Computed values

[r²SCAN] Ti3Zr2C5 (001) (#71), 7.9 Å slab: average DOS within approximately ±0.2 eV of the Fermi level = 0.294 states/eV per atom
[r²SCAN] Sn2Ru (100) (#140), 15.9 Å slab: average DOS within approximately ±0.2 eV of the Fermi level = 0.675 states/eV per atom
[WC] AuSn4Sb (C2/c), (110) surface, 11.4 Å film: average DOS within approximately ±0.2 eV of the Fermi level = 0.457 states/eV per atom
[HSE06] BiInAu2Ba (100) (#119), 7.0 Å slab: average DOS within approximately ±0.2 eV of the Fermi level = 0.432 states/eV per atom
[PBEsol] CuZrSiP (#129): average DOS within approximately ±0.2 eV of the Fermi level = 0.160 states/eV per atom
[r²SCAN] HfRhAl (Pnma), (100) surface, 12.6 Å film: average DOS within approximately ±0.2 eV of the Fermi level = 0.473 states/eV per atom
[r²SCAN] Zr4GeC2S (11-20) (#187), 8.4 Å slab: average DOS within approximately ±0.2 eV of the Fermi level = 0.468 states/eV per atom
[r²SCAN] Ca2Cu4SiGe (P-3m1): average DOS within approximately ±0.2 eV of the Fermi level = 0.327 states/eV per atom
[vdW-DF] AlTaY (100) (#129), 10.1 Å slab: average DOS within approximately ±0.2 eV of the Fermi level = 1.024 states/eV per atom
[r²SCAN] D023 Ag3Mg (100), 8.1 Å slab: average DOS within approximately ±0.2 eV of the Fermi level = 0.283 states/eV per atom
[LDA] AuY2 (001) (#62), 13.3 Å slab: average DOS within approximately ±0.2 eV of the Fermi level = 1.107 states/eV per atom
[MS-B86bl] ZnHf2C (#166): average DOS within approximately ±0.2 eV of the Fermi level = 0.424 states/eV per atom, Fermi velocity averaged over the Fermi surface = 4.298 10⁵ m/s
[HSE06] LaNi4In6 (I-42m), (100) surface, 10.0 Å film: average DOS within approximately ±0.2 eV of the Fermi level = 0.477 states/eV per atom
[HSE06+D3(BJ)] Ta2CSb2 (#166), two-dimensional (2D) nanosheet, 2-layer stack: average DOS within approximately ±0.2 eV of the Fermi level = 0.322 states/eV per atom
[HSE06] Fe4YbGe2 (100) (#136), 7.1 Å slab: average DOS within approximately ±0.2 eV of the Fermi level = 0.298 states/eV per atom, spin polarisation of the electronic states near the Fermi level = 1.39 %, largest local magnetic moment (spin contribution) = 2.834 Bohr magnetons
[PBEsol] Hf2Ge (101) (#140), 8.2 Å slab: average DOS within approximately ±0.2 eV of the Fermi level = 0.728 states/eV per atom
[r²SCAN] Sr2Ca6Ir (Fm-3m) (remark: doubtful): average DOS within approximately ±0.2 eV of the Fermi level = 0.722 states/eV per atom
[HSE06] InCuAu3 (001) (#14), 8.3 Å slab: average DOS within approximately ±0.2 eV of the Fermi level = 0.305 states/eV per atom
[LDA] NiCdF4, slab model of the (010) surface, t_film ≈ 10 Å, surface ∥ parent {110}_tet, Br replacing the outermost F: average DOS within approximately ±0.2 eV of the Fermi level = 0.141 states/eV per atom, spin polarisation of the electronic states near the Fermi level = -36.48 %, largest local magnetic moment (spin contribution) = 1.635 Bohr magnetons
[r²SCAN+SOC] SnIn4Mg4 (001) (#139), 6.6 Å slab (remark: doubtful): average DOS within approximately ±0.2 eV of the Fermi level = 0.487 states/eV per atom
[rev-vdW-DF2] SnPd2Sc2 (100) (#127), 11.2 Å slab: average DOS within approximately ±0.2 eV of the Fermi level = 0.581 states/eV per atom
[v2-sregTM] BiPd2Ca2 (#127): average DOS within approximately ±0.2 eV of the Fermi level = 0.425 states/eV per atom
[LDA] Ti3Te4, slab model of the (110) surface, t ≈ 7 Å, outermost Te atoms replaced with Se: average DOS within approximately ±0.2 eV of the Fermi level = 0.954 states/eV per atom, largest local magnetic moment (spin contribution) = 0.000 Bohr magnetons
[HSEsol] Mo8Nb2Hf (110) (#12), 9.3 Å slab: average DOS within approximately ±0.2 eV of the Fermi level = 0.698 states/eV per atom
[PBEsol] Al3CuCo2 (#123): average DOS within approximately ±0.2 eV of the Fermi level = 0.399 states/eV per atom, shear modulus (VRH average) = 100.5 GPa, polycrystalline Young's modulus (Hill) = 251.7 GPa, second-order elastic constant C11 = 276.3 GPa, second-order elastic constant C12 = 118.3 GPa, second-order elastic constant C13 = 127.7 GPa
[rev-vdW-DF2] Ru2LaGeN (#63): average DOS within approximately ±0.2 eV of the Fermi level = 0.476 states/eV per atom
[HSE06] Ga3InCu (010) (#11), 5.8 Å slab: average DOS within approximately ±0.2 eV of the Fermi level = 0.318 states/eV per atom
[r²SCAN+rVV10] FeHfScMg (110) (#99), 8.6 Å slab: average DOS within approximately ±0.2 eV of the Fermi level = 0.675 states/eV per atom
[HSE06] Sn2La2Sr (#127): average DOS within approximately ±0.2 eV of the Fermi level = 0.381 states/eV per atom
[PBEsol] MnFe2Co3 (Cmmm), (010) surface, 4.0 Å film: average DOS within approximately ±0.2 eV of the Fermi level = 1.004 states/eV per atom, spin polarisation of the electronic states near the Fermi level = -34.07 %, largest local magnetic moment (spin contribution) = 3.111 Bohr magnetons
[HSE06] VRu2Ga (Fm-3m), (110) surface, 6.3 Å film: average DOS within approximately ±0.2 eV of the Fermi level = 0.540 states/eV per atom
[r²SCAN+SOC] Cu2RhHf3 (101) (#123), 9.2 Å slab: average DOS within approximately ±0.2 eV of the Fermi level = 0.973 states/eV per atom